First-principles data

NbWMo₂Te₈ (P6̄m2), Sb on the Te site (Sb_Te) (site 4 of 4), 1 of 32 replaced by HISS (remark: doubtful: the cells may differ in a second way, such as a distortion that only some of them made, so their differences needn't come from the stated change) => density of states within about 0.4 eV of the Fermi level 0.290 states/eV per atom
ferric oxide (Fe₂O₃) (R3̄c), Cu on the Fe site (Cu_Fe), 1 of 16 replaced by r2SCAN (remark: doubtful: the cells may be in different spin or electronic states, so their differences needn't come from the stated change) => density of states within about 0.4 eV of the Fermi level 0.183 states/eV per atom
La₂Ru₂Ir₂As₃P (C2) by r2SCAN => density of states within about 0.4 eV of the Fermi level 0.483 states/eV per atom
Ba2ZnGa3Al4 (P-4m2), neutral Al vacancy (site 2 of 3), 30-atom cell by PBEsol => density of states within about 0.4 eV of the Fermi level 0.327 states/eV per atom
InSn₂Sb₃ (I4/mmm), S on the Sb site (S_Sb) (next to 1 In and 5 Sn), 1 of 15 replaced by HSE06 (remark: doubtful) => density of states within about 0.4 eV of the Fermi level 0.408 states/eV per atom
BaPd₂Al₉ (P6/mmm), Pt on the Pd site (Pt_Pd), 1 of 4 replaced by HSE06 => density of states within about 0.4 eV of the Fermi level 0.305 states/eV per atom
Ti₄AgC₃ (P6₃/mmc), Cu on the Ag site (Cu_Ag), 25% Cu doping by PBEsol => density of states within about 0.4 eV of the Fermi level 0.464 states/eV per atom
Ti₄GaAlN₂ (P6̄m2), neutral Ti vacancy (V_Ti) (site 1 of 2), 32-atom supercell by PBEsol => density of states within about 0.4 eV of the Fermi level 0.432 states/eV per atom
HfTi2Si2 (P4/mbm), neutral Ti vacancy, 30-atom cell by r2SCAN => density of states within about 0.4 eV of the Fermi level 0.686 states/eV per atom
FeCo3 (I4/mmm), neutral Fe vacancy, 32-atom cell by HSE06 => density of states within about 0.4 eV of the Fermi level 0.257 states/eV per atom, spin polarisation near the Fermi level -20.21 %, net spin moment of the cell 66.48 μB, largest spin moment on one atom 3.264 μB
Ca₃Mg₄Ge₄ (C2/m), Zn on the Ge site (Zn_Ge) (6-fold site), 1 of 12 replaced by r2SCAN => density of states within about 0.4 eV of the Fermi level 0.222 states/eV per atom
ZnVAlO₄ (Imma), neutral Al antisite on the Zn site (Al_Zn), 28-atom supercell by SOGGA => density of states within about 0.4 eV of the Fermi level 0.296 states/eV per atom, spin polarisation near the Fermi level 98.77 %, net spin moment of the cell 9 μB, largest spin moment on one atom 2.039 μB
Zr₆NO (R3̄), Se on the N site (Se_N), 1 of 4 replaced by LDA => density of states within about 0.4 eV of the Fermi level 0.705 states/eV per atom
PtPd8As2 (P-1) by TASK => density of states within about 0.4 eV of the Fermi level 0.605 states/eV per atom
V₃Cr₅ (P4/mmm), neutral interstitial O (Oᵢ), 32-atom supercell by r2SCAN => density of states within about 0.4 eV of the Fermi level 0.614 states/eV per atom
Sn₄S₃Se₃Te₂ (Pm) by r²SCAN+rVV10 => density of states within about 0.4 eV of the Fermi level 0.189 states/eV per atom